bixbyite In2O3, Cu on the In site (CuIn), Wyckoff 8a site, 6-fold coordinated by O, mean neighbour distance 2.18 Å; HSE06 hybrid DFT (remark: this charge state isn't settled); nearest-neighbour Cu–O distance, charge state +1: 1.97 Å; Δr(Cu) from the lattice site, q = +1: 0.09 Å; nearest-neighbour Cu–O distance, charge state -1: 2.05 Å; Δr(Cu) from the lattice site, q = -1: 0.00 Å